First-principles data

gaseous SnCl4(py), name: tetrachloro(pyridine)tin | ωB97M-V//ωB97X-D3(BJ) (remark: not checked against measurements) | vertical ionization potential: 10.57 eV | EA_v: 0.65 eV | adiabatic EA: 2.04 eV | vertical detachment energy (VDE) of the anion: 3.20 eV
bimolecular gas-phase exchange VOCl<sub>3</sub> + AlH<sub>3</sub> → VH(O)Cl<sub>2</sub> + AlH<sub>2</sub>Cl | PW6B95-D3(BJ)//ωB97X-D3(BJ) (remark: not checked against measurements; the saddle lies below the separated products) | singlet TS enthalpy relative to isolated reactants (T = 298 K): -59.7 kJ mol⁻¹
the reaction Si2Cl6* → 2 SiCl3* on Co/Si-terminated CoSi(100) | RPBE//rev-vdW-DF2 | TS energy vs. gas-phase reactant: 0.61 eV
amorphous Si<sub>3</sub>N<sub>4</sub> surface with 4.3 F atoms and 4.3 NH groups per nm², reaction F* + HfCl4 → Cl* + HfFCl3, 1.16 nm² supercell | optB88-vdW//r2SCAN+rVV10 (remark: r2SCAN+rVV10 missed its lab check on barriers; its edge-sharing tetrahedra may be unusually reactive; one patch of a glass that a learned potential made; the slab has a lower form) | activation barrier relative to the adsorbed state: 1.13 eV | E<sub>TS</sub> − E(separated reactants): 0.14 eV
intermediate of the gas-phase reaction Si(OCH3)3(CH2CH2CH3) + cyclo[OSiH2OSiH2OSiH2] → Si(OCH3)2(CH2CH2CH3)(OSiH2OSiH2OSiH2OCH3), singlet, with both the old and the new bonds; second reactant: a molecular model of a siloxane ring of three Si; surface modeled: silica | r2SCAN-D4//ωB97X-D3(BJ) (remark: not checked against measurements) | enthalpy change from the free reactants at 298 K: 33.0 kJ mol⁻¹
the reaction CHOH* → CH* + OH* on Ni(111) | rev-vdW-DF2 (remark: not checked against measurements) | ΔE<sub>rxn</sub> (species adsorbed separately): -0.78 eV
bare Ru(0001), dichlorobis(cyclopentadienyl)hafnium adsorbed on a full inhibitor layer of aniline (bound by aniline → C6H6N* + ½ H2; 1.9 per nm²), less one molecule per cell,, 1.57 nm² cell | rev-vdW-DF2//r2SCAN+rVV10 (remark: not checked against measurements) | ΔE<sub>ads</sub> for the molecularly adsorbed state (negative = stable): -1.30 eV
ZnInGaO4 [R3m], Ti on Ga's site | r2SCAN meta-GGA | nearest-neighbour Ti–O distance, charge state +1: 1.87 Å | Ti dopant offset from the lattice site at q = +1: 0.02 Å
amorphous InGaO_x (In/Ga = 3/1), O atom (neighbours Ga at 1.86 Å (which has 4 O), In at 2.11 Å (5 O), In at 2.12 Å (6 O); 3.4 Å from the defect) at an O vacancy holding one H (charge -1; as H on metal; the missing O was bonded to 3 In and 1 Ga; nearest metals Ga at 1.6 Å, In at 2.3 Å, In at 2.6 Å, In at 3.0 Å and In at 3.6 Å) | r2SCAN meta-GGA (remark: such values missed their lab check; a learned potential made the glass; it may ionize in a larger cell; metals trap two of the electrons, and in HSE06 such forms are almost never as stable as charge +1) | ¹⁷O quadrupolar coupling constant C_Q: 4.59 MHz | asymmetry parameter of the nuclear quadrupole interaction: 0.38
fluorine-passivated α-Al<sub>2</sub>O<sub>3</sub>(0001) with 10.2 fluorine atoms per nm², reaction Al* + 3 F* + 2 NH3(g) → Al vacancy + AlF3(NH3)2(g) at a top Al atom (originally bonded to 3 F and 3 O), after surface restructuring, in a cell of 1.37 nm² | rev-vdW-DF2//r2SCAN+rVV10 (remark: not checked against measurements; the starting site has a lower form; the surface has many rebuilt forms, and lower ones may exist) | overall ΔE per removed atom: 1.48 eV
H-covered GaN(0001), reaction H* + H* → H2(g) (recombinative desorption) at two neighbouring top atoms (Ga-H and Ga-H), H on three top atoms in four, 1.05 nm² cell | HSE06-D3(BJ)//r2SCAN+rVV10 (remark: not checked against measurements) | ΔE<sub>rxn</sub> (separated products): 2.57 eV | E<sub>rxn</sub>, adsorbed final state, no desorption: 2.33 eV | ΔE<sub>des</sub> of the gaseous product: 0.24 eV
gas-phase dissociative electron attachment e⁻ + Nb(OEt)5 → Nb(OEt)4⁻ + OEt | PBE0-D3(BJ)//ωB97X-D3(BJ) (remark: not checked against measurements; a structure keeps a stray imaginary mode) | thermochemical threshold at 0 K: 3.27 eV
substitution of H<sub>2</sub>O in [VCl(H<sub>2</sub>O)<sub>5</sub>]²⁺ by Cl⁻ to give [VCl<sub>2</sub>(H<sub>2</sub>O)<sub>4</sub>]⁺ in water | ωB97M-V/SMD//B3LYP-D4 with no outer waters (remark: this method missed its lab check; the method's mean absolute error on like measurements is 8.1 log units) | log10 of the stability constant at 25 °C: 7.9 | Δ<sub>r</sub>G⦵(25 °C): -44.8 kJ mol⁻¹
O-doped Cu(111) (one substitutional O in the topmost layer), O moves off-site on relaxation | BEEF-vdW on rescaled rev-vdW-DF2 geometries (remark: the same calculation in rev-vdW-DF2 missed its lab check on pure metals) | O_Cu defect formation energy with chemical potentials from gas-phase H<sub>2</sub>O minus H<sub>2</sub> for O and the elemental solid for Cu: 1.67 eV | E<sub>seg</sub> (vs. equivalent site 4.1 Å deep, negative when this site is preferred): -0.88 eV
the gas-phase dissociation NH2Cl⁻ (in loosely held pieces) → NHCl + H⁻ | ωB97M-V//ωB97X-D3(BJ) (remark: not checked against measurements) | energy of dissociation at 0 K: 4.54 eV
4H-SiC(0001), with one OH on each top Si atom, ordered monolayer of the silanetriol C12H28O3Si (O-H* + R-Si(OH)3 → O-Si(OH)2R* + H2O, R = dodecyl), coverage 4.88 molecules nm⁻², 2 per surface cell | optB88-vdW on rev-vdW-DF2 geometries (remark: not checked against measurements; on the hexagonally stacked one of this polytype's two terraces; the silanes aren't cross-linked) | energy of reaction per attached molecule starting from the unfunctionalised substrate and the gas (negative if downhill): -1.26 eV
gaseous [InMe2I]2 | PBE0-D3(BJ) | R(In-C), central atom-ligand: 2.138 Å | R(In-I), central atom-ligand: 2.930 Å | intrinsic atomic orbital charge on the central In: 0.76 e | QTAIM atomic charge q(In) at the central atom: 1.22 e | M–M distance, where M is the central atom: 4.020 Å
gas-phase electron-impact dissociative ionization SiH(OH) + e⁻ → OH⁺ + SiH + 2e⁻ | PBE0-D3(BJ)//ωB97X-D3(BJ) (remark: not checked against measurements) | thermochemical threshold at 0 K: 17.91 eV
(Y, Ta)-codoped t-Hf<sub>0.5</sub>Zr<sub>0.5</sub>O<sub>2</sub> (P42/nmc) with dopants on 12.5% and 12.5% of cation sites, respectively, no applied stress, one SQS realization with cell contents Hf<sub>12</sub>Zr<sub>12</sub>Y<sub>4</sub>Ta<sub>4</sub>O<sub>64</sub> | r2SCAN+rVV10 | mean Bader charge on Y atoms: 2.27 e | mean Bader charge on Hf atoms: 2.74 e | mean Bader charge on Zr atoms: 2.70 e | mean Bader charge on Ta atoms: 3.00 e | mean Bader charge on O atoms: -1.35 e
α-cristobalite SiO2(101) with 4.9 single silanols per nm², band of the O-H stretch of weakly hydrogen-bonded OH bonded to Si (the lower in wavenumber of 2 such; one mode per cell) at the reacting site before the step O-HfCl3* + N2H4 → O-HfCl2(NHNH2)* + HCl (earlier: HfCl4 binds at O-H and loses Cl as HCl), 1.6 nm² cell | rev-vdW-DF2 (remark: not checked against measurements) | infrared intensity per cell for polarization perpendicular to the surface: 120 km/mol
the gas-phase dissociation BF2Cl → BF2 + Cl | r2SCAN-D4//ωB97X-D3(BJ) (remark: not checked against measurements) | bond dissociation energy D_0: 5.12 eV
the gas-phase reaction Al(N(CH3)2)2(hfac) → Al(CH3NCH2)(hfac) + HN(CH3)2, hfac: hexafluoroacetylacetonate | CCSD(T)//PBE0-D3(BJ) (remark: the same calculation in ωB97M-V missed its lab check on main-group barriers; the saddle lies below the separated products) | single-step activation enthalpy at 298 K: 234.4 kJ mol⁻¹
c-BN, As-for-B substitution (As<sub>B</sub>), atoms exchanged with reservoirs of the pure elements | rev-vdW-DF2 with HSE06 band edges (remark: an unsure finite-size correction; not checked against measurements) | formation energy (E<sub>F</sub> = E<sub>g</sub>/2): 10.20 eV | favored charge state for the Fermi level at the gap center: 2 e
Zn substituting for Ga in free-standing monolayer GaSe | rev-vdW-DF2 (remark: not checked against measurements) | formation energy when neutral (from hcp Zn and solid Ga): 0.85 eV
organosilica glass (SiCOH) with equimolar CH3 and Si (model composition Si<sub>22</sub>C<sub>22</sub>O<sub>33</sub>H<sub>66</sub>), reaction Si-CH3 + HF → Si-F + CH4 of one molecule with one Si-CH3 bond, one bond picked for low TS energy, initial length 1.85 Å, attacked Si coordination: 2 O + 2 C, leaving C coordination: 3 H + 1 Si (111°, 111°, 113° to the bond), values for the product | r2SCAN+rVV10 (remark: the glass is a bond-switching model) | interatomic distance from the attacked Si center to the F of the reacting molecule: 1.60 Å
gas-phase electron-impact dissociative ionization e + Ir(CO)(N<sub>2</sub>) → Ir(CO)⁺ + N<sub>2</sub> + 2e | ωB97M-V//ωB97X-D3(BJ) (remark: not checked against measurements) | thermochemical threshold at 0 K: 9.48 eV
bare (110) face of tungsten, butanethiol adsorbed, A = 1.13 nm², P = 10 Pa | transition-state theory on r2SCAN+rVV10 | log₁₀ of the equilibrium fractional surface coverage of the undissociated molecule at 250 °C, reactions excluded: 0.0
bilayer of WSSe (Se-W-S from the bottom) on WSe2 sliding from AbA BaB to AbA CbC stacking, stacking notation starts at the bottom, capitals mark anions, common in-plane lattice imposed on the layers | DFT-LDA (remark: not checked against measurements; the LDA lacks long-range dispersion) | binding energy between AbA BaB-stacked layers: 13.54 meV Å⁻²
bare rutile SnO2(110), ordered monolayer of the thiol C18H38S (R-SH → RS* + H*, R = octadecyl, H* on a surface anion), coverage 3.11 molecules nm⁻², 2 per surface cell | rev-vdW-DF2 (remark: sensitive to the slab's thickness) | number of gauche defects in the chains: 0 per cell | mean count of surface attachment bonds: 1 per molecule | average S–Sn bond length (molecule–surface): 2.50 Å
HfO<sub>4</sub>Zr [Cmmm], interstitial Na atom (Na<sub>i</sub>) | r2SCAN meta-GGA | nearest-neighbour Na–O distance, charge state 0: 2.04 Å
aqueous cleavage of the Sn-O bond of Sn(OH)3-OSn(OH)2CH3 (a cluster model of a tin-oxo resist) by water, hydrolysis in pure H₂O, 3 explicit waters in addition to the reactants | LC-ωPBE-D3(BJ)/SMD//B3LYP-D4 (remark: this method missed its lab check; includes the metal's uptake of water; the metal may hold too few waters; forms with a further bridge, which can be much lower, were left out) | reactant-complex free energy at 25 °C, referenced to the free reactants: -43.2 kJ mol⁻¹ | transition-state Gibbs energy with respect to the separated reactants (Sn–O scission, 25 °C): -3.5 kJ mol⁻¹ | Gibbs free energy change from the separated reactants to the product complex at 25 °C: -10.0 kJ mol⁻¹
the reaction CNC(CH3)NC* + O* → CNC(CH2)NC* + OH* on Rh(111) | optB88-vdW//rev-vdW-DF2 (remark: the same calculation in rev-vdW-DF2 missed its lab check) | ΔE‡ from the separately adsorbed reactants: 1.59 eV